amorphous In-Ga-Zn-O (In:Ga:Zn = 10:1:1), In atom (with a share of the trapped electrons; neighbours O at 2.07, 2.11 and 2.13 Å; nearest metal In at 3.17 Å; 3.86 Å from the defect) at an O vacancy holding one H (charge -1; as H on metal; the missing O was bonded to 3 In; nearest metals In at 2.1 Å, In at 2.1 Å, In at 3.1 Å, In at 3.6 Å and Ga at 3.7 Å) | DFT-r2SCAN (remark: a learned potential made the glass; it may ionize in a larger cell; metals trap two of the electrons, and in HSE06 such forms are almost never as stable as charge +1; includes a lasting rearrangement of the glass) | ns(defect) − ns(no defect) within the same atom's sphere: 0.14
amorphous Ga2O3, Ga atom (with a share of the trapped electrons; neighbours O at 1.88, 1.97 and 1.99 Å; nearest metal Ga at 2.67 Å; 1.55 Å from the defect) at an O vacancy (charge 0; the missing O was bonded to 3 Ga; nearest metals Ga at 1.5 Å, Ga at 1.6 Å, Ga at 2.2 Å, Ga at 3.4 Å and Ga at 3.5 Å) | DFT-r2SCAN (remark: a learned potential made the glass) | ns(defect) − ns(no defect) within the same atom's sphere: 0.14
In-Ga-O in the amorphous phase (In:Ga at. ratio 2:1), Ga atom (with a share of the trapped electrons; neighbours O at 1.84, 1.91 and 1.95 Å; nearest metal In at 2.92 Å; 2.02 Å from the defect) at an O vacancy (charge 0; the missing O was bonded to 1 In and 2 Ga; nearest metals Ga at 2.0 Å, In at 2.1 Å, Ga at 2.3 Å, In at 2.4 Å and In at 3.2 Å) | DFT-r2SCAN (remark: a learned potential made the glass) | ns(defect) − ns(no defect) within the same atom's sphere: 0.08
amorphous InGaZnO4 of low density (5.53 g/cm³), In atom (with a share of the trapped electrons; neighbours O at 2.18, 2.18, 2.22, 2.28 and 2.46 Å; nearest metal Zn at 2.89 Å; 3.85 Å from the defect) at interstitial H (charge -1; as a hydroxyl; nearest metals Ga at 2.3 Å, Zn at 2.4 Å, Zn at 2.7 Å, Ga at 2.8 Å and In at 2.9 Å) | DFT-r2SCAN (remark: a learned potential made the glass; metals trap two of the electrons, and in HSE06 such forms are almost never as stable as charge +1) | ns(defect) − ns(no defect) within the same atom's sphere: 0.10